First-principles data

monoclinic TaNb2Al9 (space group C2/m), (100)-oriented surface, 8.6 Å film; DFT-LDA (remark: doubtful: it includes the strain energy of another functional's geometry); surface energy: 2.59 J/m2
cubic ZrNiCuAl (space group F-43m), (110)-oriented surface, 8.6 Å film; PET-OMat-S (machine-learned potential); surface energy: 1.70 J/m2
rhombohedral Sc2InS (space group R-3m), (11-20)-oriented surface, 3.5 Å film; r2SCAN meta-GGA; surface energy: 1.19 J/m2
monoclinic BaAgF6 (space group C2/m), (010)-oriented surface, 11.5 Å film; SevenNet-0 (machine-learned potential) (remark: doubtful); surface energy: 0.10 J/m2
tetragonal ScAgTe2 (space group P-42_1m), (101)-oriented surface, 15.1 Å film; BEEF-vdW (remark: doubtful: it includes the strain energy of another functional's geometry); surface energy: 0.45 J/m2
orthorhombic CaO2 (space group Pna2_1), (010)-oriented surface, 3.6 Å film; r2SCAN meta-GGA; surface energy: 1.05 J/m2
cubic MgTiZn2 (space group Fm-3m), (110)-oriented surface, 8.9 Å film; r2SCAN meta-GGA; surface energy: 1.36 J/m2
orthorhombic Ta5W6Mo (space group Immm), (001)-oriented surface, 6.8 Å film; r2SCAN meta-GGA; surface energy: 3.27 J/m2